We ran HSE06 on a TiCoP(001) slab [No. 62] (d_slab = 10.2 Å) and found that its E_vac − EF is 3.6 eV. When SrPd4Si [No. 51] is calculated with r2SCAN, the unit-cell edge length a is 7.896 Å, the lattice parameter b is 3.822 Å and the lattice parameter c is 7.159 Å. When In substituting for Al in BaSrPdAl [R3m] (1 in 7) is calculated with HSE12s, the density of states within about 0.4 eV of the Fermi energy is 0.782 states/eV per atom. We ran LDA on a Zr2CoNi(010) slab [No. 11] (d_slab = 6.0 Å) and found that its density of states within about 0.2 eV of the Fermi energy is 0.831 states/eV per atom. When a W dopant on a Mo site (WMo) (site 3 of 3) in Mo3Rh5 [No. 38] (sublattice concentration 1/12) is calculated with r2SCAN+rVV10, the ΔE_sub is 0.0 eV. We ran r2SCAN on Hf5C3Sn2 [No. 12] and found that its density of states within about 0.4 eV of the Fermi energy is 0.261 states/eV per atom. We ran r2SCAN+D3(BJ) on an As dopant on a Se site (AsSe) (next to 3 Hf) in Hf2PtS4Se2 [No. 156] (dopant: As, 12.5%) (remark: doubtful: the moment doesn't fit the electron count, so bands are partly filled on this k-mesh) and found that its total spin magnetic moment of the cell is 0.743 Bohr magnetons and its largest atomic spin magnetic moment is 0.201 Bohr magnetons. In experiments on Fe (γ (fcc)), the ordered moment is 0.7 μB (for Fe, precipitates in fcc copper, 1.5-4.6 K, neutron diffraction). We ran PBEsol+SOC on Fe [No. 191] (remark: doubtful) and found that its density of states within about 0.4 eV of the Fermi energy is 1.214 states/eV per atom, its largest atomic spin magnetic moment is 1.312 Bohr magnetons and its maximum magnitude of the site-projected orbital moment is 0.031 Bohr magnetons.